| Compound | Symmetry | Functional | Calculated band-gap energy [eV] |
|---|---|---|---|
| rhombohedral ordered LiSn₀.₅Ge₀.₅Br₃ | R3 | HSE06 | 3.6 |
| tetragonal AgVF₆ | P4₂/mcm | r2SCAN | 1.3 |